Simulation summary

1. amorphous TiO2 with 4.1 OH per nm², reaction O-H* + Hf(NMe2)4 → O-Hf(NMe2)3* + HNMe2 (Hf(NMe2)4 = tetrakis(dimethylamido)hafnium) at a full inhibitor layer of butylphosphonic acid (bound by BuPO3H2 + OH* → PC4H10O3* + H2O; 3.4 per nm²), less one molecule per cell,, 1.46 nm² cell, gas at 10 Pa: transition-state theory on HSE06-D3(BJ)//r²SCAN+rVV10 (remark: not checked against measurements; an unconfirmed saddle; one patch of a glass that a learned potential made; the reference layer relaxed to a lower form; with estimated vibrations) log10 of the rate constant from the adsorbed state in s⁻¹ at 250 °C 3.9